Simulation summary

a single Sb adatom at a densely packed step edge of Mo(110) was studied in r2SCAN+rVV10 (remark: not checked against measurements; the slab's magnetism may be an artefact), where its adsorption energy at the step's foot, from the free atom (negative if bound) equals -5.422 eV.

Within DFT (PBEsol), a lone Co adatom on stepped Cu(111) at the B step (triangular microfacet) (remark: the same calculation in r2SCAN+rVV10 missed its lab check on metal adatoms) is found to have an adsorption energy at the step's foot, from the free atom (negative if bound) of -4.181 eV.

Within DFT (PBEsol), a single Ir adatom at an Al-substituted B-type step of Ir(111), with every second edge atom replaced by Al (remark: the same calculation in r2SCAN+rVV10 missed its lab check on metal adatoms; the adatom is metastable, as it's lower once it enters or rearranges the surface; the added element's arrangement is assumed) is found to have an adsorption energy at the step's foot, from the free atom (negative if bound) of -7.239 eV.

Within DFT (PBEsol), a single Rh adatom at a B step (with a triangular microfacet), with Ru in every second site of its edge, of Rh(111) (remark: the same calculation in r2SCAN+rVV10 missed its lab check on metal adatoms; the added element's arrangement is assumed) is found to have an adsorption energy at the step's foot, from the free atom (negative if bound) of -6.175 eV.

Within RPBE, a single Rh adatom at a densely packed step edge of Ta(110) (remark: the same calculation in r2SCAN+rVV10 missed its lab check on metal adatoms) is found to have an adsorption energy at the step's foot, from the free atom (negative if bound) of -6.496 eV.

the Co monomer at an A step (square microfacet) on Ni(111) was studied in r2SCAN+rVV10 (remark: this method missed its lab check on metal adatoms), where its adsorption energy at the step's foot, from the free atom (negative if bound) equals -4.550 eV.

Within DFT (PBEsol), a homoepitaxial Ru adatom at the A step of Ru(0001) (square microfacet, In in every third edge site) (remark: the same calculation in r2SCAN+rVV10 missed its lab check on metal adatoms; the adatom is metastable, as it's lower once it enters or rearranges the surface; the added element's arrangement is assumed) is found to have an adsorption energy at the step's foot, from the free atom (negative if bound) of -7.403 eV.

Within DFT (PBEsol), Al/Al(111), single adatom at an A-type step with alternating Al and Si edge atoms (remark: the same calculation in r2SCAN+rVV10 missed its lab check on metal adatoms; the adatom is metastable, as it's lower once it enters or rearranges the surface; the added element's arrangement is assumed) is found to have an adsorption energy at the step's foot, from the free atom (negative if bound) of -3.619 eV.